DFT results

As1 Sn2 Te1 [R-3m, no. 166] was studied in MACE-MPA-0 (machine-learned potential), where its shear modulus (VRH average) equals 23.94 GPa, its VRH-averaged elastic modulus E equals 61.68 GPa, its C11 equals 78.67 GPa, its C12 equals 27.21 GPa, its C13 equals 38.40 GPa and its C33 equals 70.99 GPa.
Within PET-OMat-S (machine-learned potential), Ga1 In3 Pt2 [Pn-3m, no. 224] is found to have a shear modulus (VRH average) of 21.47 GPa, a VRH-averaged elastic modulus E of 59.53 GPa, a highest zone-center phonon frequency of the computed cell of 169.2 cm-1, a ΔH_mix relative to PtIn2 (Fm-3m) and PtGa2 (Fm-3m) of 39.38 meV atom⁻¹, a VRH Poisson's ratio of 0.387 and a longitudinal acoustic velocity (polycrystalline average) of 3.360 km/s.
Cu4 La1 O8 Y1 [I-4, no. 82] was studied in MACE-MPA-0 (machine-learned potential), where its shear modulus (VRH average) equals 49.40 GPa, its VRH-averaged elastic modulus E equals 133.0 GPa, its highest zone-center phonon frequency of the computed cell equals 555.3 cm-1, its ΔH_mix relative to LaCu2O4 (I41/a) and YCu2O4 (I41/a) equals -1.414 meV atom⁻¹, its VRH Poisson's ratio equals 0.346 and its longitudinal acoustic velocity (polycrystalline average) equals 5.841 km/s.
Fe5 Mn1 Sn2 [Amm2, no. 38] was studied in PET-OMat-S (machine-learned potential), where its shear modulus (VRH average) equals 60.52 GPa, its VRH-averaged elastic modulus E equals 152.7 GPa, its highest zone-center phonon frequency of the computed cell equals 272.7 cm-1, its ΔH_mix relative to Mn3Sn (P63/mmc) and Fe3Sn (P63/mmc) equals 3.327 meV atom⁻¹, its VRH Poisson's ratio equals 0.262 and its longitudinal acoustic velocity (polycrystalline average) equals 4.708 km/s.
Within MACE-MPA-0 (machine-learned potential), FeMnPtPd2Ni3 [Pm] is found to have a shear modulus (VRH average) of 73.67 GPa, a VRH-averaged elastic modulus E of 193.0 GPa, a highest zone-center phonon frequency of the computed cell of 248.6 cm-1, a ΔH_mix relative to FePt2Pd2Ni3 (P2/m) and FeMn2Pd2Ni3 (P2/m) of 9.543 meV atom⁻¹, a VRH Poisson's ratio of 0.310 and a longitudinal acoustic velocity (polycrystalline average) of 4.982 km/s.
Within SevenNet-0 (machine-learned potential), Fe1 P4 Ru1 [P2/m, no. 10] is found to have a shear modulus (VRH average) of 45.84 GPa, a VRH-averaged elastic modulus E of 125.8 GPa, a VRH Poisson's ratio of 0.372, a longitudinal acoustic velocity (polycrystalline average) of 6.318 km/s, a polycrystalline transverse sound velocity of 2.852 km/s and a Debye temperature (elastic) of 399.3 K.
Within SevenNet-l3i5 (machine-learned potential), Cs2AgCuBrCl5 [Fmm2] is found to have a shear modulus (VRH average) of 6.68 GPa, a VRH-averaged elastic modulus E of 17.27 GPa, a highest zone-center phonon frequency of the computed cell of 317.1 cm-1, a ΔH_mix relative to Cs2AgCuBr6 (I4/mmm) and Cs2AgCuCl6 (I4/mmm) of -1.525 meV atom⁻¹, a VRH Poisson's ratio of 0.294 and a longitudinal acoustic velocity (polycrystalline average) of 2.452 km/s.
Within PET-OMat-S (machine-learned potential), Cr2 Nb5 V1 [C2, no. 5] is found to have a shear modulus (VRH average) of 23.94 GPa, a VRH-averaged elastic modulus E of 68.81 GPa, a highest zone-center phonon frequency of the computed cell of 258.6 cm-1, a ΔH_mix relative to V3Cr (Immm) and Nb3Cr (Immm) of 20.92 meV atom⁻¹, a VRH Poisson's ratio of 0.437 and a longitudinal acoustic velocity (polycrystalline average) of 5.172 km/s.
Within MACE-MPA-0 (machine-learned potential), Ru2CoNi [R-3m] is found to have a shear modulus (VRH average) of 128.3 GPa, a VRH-averaged elastic modulus E of 327.5 GPa, a C11 of 454.8 GPa, a C12 of 185.5 GPa, a C13 of 128.3 GPa and a C33 of 408.5 GPa.
Au5 Ba2 Pt5 [Pmmm, no. 47] was studied in PET-OMat-S (machine-learned potential), where its shear modulus (VRH average) equals 41.30 GPa, its VRH-averaged elastic modulus E equals 110.1 GPa and its VRH Poisson's ratio equals 0.333.
Ba5 O2 S4 Sr1 [C2/m, no. 12] was studied in SevenNet-0 (machine-learned potential), where its shear modulus (VRH average) equals 25.02 GPa, its VRH-averaged elastic modulus E equals 64.17 GPa, its highest zone-center phonon frequency of the computed cell equals 256.7 cm-1, its VRH Poisson's ratio equals 0.282, its longitudinal acoustic velocity (polycrystalline average) equals 4.285 km/s and its polycrystalline transverse sound velocity equals 2.359 km/s.
Within MEAM (force field), Co4 Ni1 [I4/m, no. 87] is found to have a shear modulus (VRH average) of 85.19 GPa, a VRH-averaged elastic modulus E of 223.8 GPa, a C11 of 302.6 GPa, a C12 of 148.5 GPa, a C13 of 152.3 GPa and a C33 of 287.6 GPa.
Within MACE-MPA-0 (machine-learned potential), Al8 Fe6 Ir1 Pt1 [I4/mmm, no. 139] is found to have a shear modulus (VRH average) of 96.22 GPa, a VRH-averaged elastic modulus E of 243.2 GPa, a highest zone-center phonon frequency of the computed cell of 359.5 cm-1, a ΔH_mix relative to Fe3PtAl4 (P4/mmm) and Fe3IrAl4 (P4/mmm) of -0.735 meV atom⁻¹, a VRH Poisson's ratio of 0.264 and a longitudinal acoustic velocity (polycrystalline average) of 6.168 km/s.
Within DFT-PBEsol, Sr2SH2 [P-3m1] is found to have a shear modulus (VRH average) of 28.61 GPa, a VRH-averaged elastic modulus E of 70.82 GPa, a C11 of 79.53 GPa, a C12 of 23.68 GPa, a C13 of 29.24 GPa and a C33 of 82.05 GPa.
Mg8Pd2Ag4SnSi [C2/m] was studied in PET-OMAD-S (machine-learned potential), where its shear modulus (VRH average) equals 19.87 GPa, its VRH-averaged elastic modulus E equals 54.50 GPa, its highest zone-center phonon frequency of the computed cell equals 278.6 cm-1, its ΔH_mix relative to Mg4PdAg2Sn (R-3m) and Mg4PdAg2Si (R-3m) equals 0.930 meV atom⁻¹, its VRH Poisson's ratio equals 0.371 and its longitudinal acoustic velocity (polycrystalline average) equals 4.094 km/s.
Within MACE-MPA-0 (machine-learned potential), MgHgPb2S2Se2 [P2/m] is found to have a shear modulus (VRH average) of 20.01 GPa, a VRH-averaged elastic modulus E of 52.10 GPa, a highest zone-center phonon frequency of the computed cell of 204.3 cm-1, a VRH Poisson's ratio of 0.302, a longitudinal acoustic velocity (polycrystalline average) of 3.160 km/s and a polycrystalline transverse sound velocity of 1.684 km/s.
Within MACE-MPA-0 (machine-learned potential), As2 Se4 Sr1 [P1, no. 1] is found to have a shear modulus (VRH average) of 6.54 GPa, a VRH-averaged elastic modulus E of 17.33 GPa, a highest zone-center phonon frequency of the computed cell of 262.6 cm-1, a VRH Poisson's ratio of 0.324, a longitudinal acoustic velocity (polycrystalline average) of 2.395 km/s and a polycrystalline transverse sound velocity of 1.222 km/s.
Ag1 Ba1 Ga1 Ge2 [I-4m2, no. 119] was studied in PET-MAD-S 1.6 (machine-learned potential), where its shear modulus (VRH average) equals 25.42 GPa, its VRH-averaged elastic modulus E equals 66.11 GPa, its C11 equals 82.98 GPa, its C12 equals 37.04 GPa, its C13 equals 45.12 GPa and its C33 equals 75.82 GPa.
Within rVV10, Zr2TaSe6 [R-3] is found to have a shear modulus (VRH average) of 24.49 GPa, a VRH-averaged elastic modulus E of 60.63 GPa, a C11 of 112.5 GPa, a C12 of 26.45 GPa, a C13 of 12.89 GPa and a C33 of 49.08 GPa.
Within DFT (LDA), Pb3Sn2SeTe4 [I4/mmm] is found to have a shear modulus (VRH average) of 30.02 GPa, a VRH-averaged elastic modulus E of 75.07 GPa, a C11 of 88.70 GPa, a C12 of 54.99 GPa, a C13 of 6.31 GPa and a C33 of 138.3 GPa.
Bi1 K1 Se2 [R3m, no. 160] was studied in MACE-MPA-0 (machine-learned potential), where its shear modulus (VRH average) equals 15.72 GPa, its VRH-averaged elastic modulus E equals 40.39 GPa, its C11 equals 55.49 GPa, its C12 equals 22.69 GPa, its C13 equals 17.56 GPa and its C33 equals 54.63 GPa.
Au1 Cd1 Zr2 [P2_1/m, no. 11] was studied in PET-OMat-S (machine-learned potential), where its shear modulus (VRH average) equals 38.06 GPa, its VRH-averaged elastic modulus E equals 100.9 GPa, its highest zone-center phonon frequency of the computed cell equals 204.6 cm-1, its VRH Poisson's ratio equals 0.326, its longitudinal acoustic velocity (polycrystalline average) equals 3.915 km/s and its polycrystalline transverse sound velocity equals 1.989 km/s.
Within PET-OMat-S (machine-learned potential), Al6 Ir2 Nb3 Ta1 [P3m1, no. 156] is found to have a shear modulus (VRH average) of 94.91 GPa, a VRH-averaged elastic modulus E of 238.6 GPa, a highest zone-center phonon frequency of the computed cell of 514.2 cm-1, a ΔH_mix relative to Ta2IrAl3 (P63/mmc) and Nb2IrAl3 (P63/mmc) of 1.115 meV atom⁻¹, a VRH Poisson's ratio of 0.257 and a longitudinal acoustic velocity (polycrystalline average) of 5.722 km/s.
Within MACE-MPA-0 (machine-learned potential), Ge1 Ir1 Ta1 [P-43m, no. 215] is found to have a shear modulus (VRH average) of 51.87 GPa, a VRH-averaged elastic modulus E of 141.1 GPa, a C11 of 233.5 GPa, a C12 of 135.0 GPa, a C44 of 53.67 GPa and a highest zone-center phonon frequency of the computed cell of 173.2 cm-1.